Computed values

[rev-vdW-DF2] Rh(CH2CHCH2)(CO)2* → Rh(CH2CHCH2)(CO)* + CO* step on a mixed Al/Rh-terminated RhAl(110) slab carrying 2.0 co-adsorbed CH3CH(CH2)CH3 per nm², surface cell area 1.01 nm² (remark: the layer rearranges into a higher form than its reference, and a lower one may exist): d(Rh–C) at the transition state for the bond being cleaved = 2.60 angstrom, modulus of the imaginary harmonic frequency of the transition structure on a rigid slab = 81 cm-1, q_Bader(ads) at the TS = -0.77 e, zero-point vibrational energy correction to the forward reaction barrier = 0.00 eV